B diffusion along the (11-21)[1-100] symmetric tilt grain boundary in hcp Ru
functional: RPBE
remark: the same calculation in r2SCAN missed its lab check
ΔE_sub of B relative to the most stable B state there: 0.38 eV
interstitial boron energy relative to the most stable boron state there: 0.00 eV

B diffusion along the Σ17 (530)[001] symmetric tilt grain boundary in bcc W
functional: PBEsol
remark: the same calculation in r2SCAN missed its lab check
ΔE_sub of B relative to the most stable B state there: 1.77 eV
interstitial boron energy relative to the most stable boron state there: 0.00 eV

intergranular diffusion of B along the Σ5 (210)[001] symmetrical tilt boundary in fcc Cu
functional: r2SCAN
remark: this method missed its lab check
ΔE_sub of B relative to the most stable B state there: 0.29 eV
interstitial boron energy relative to the most stable boron state there: 0.00 eV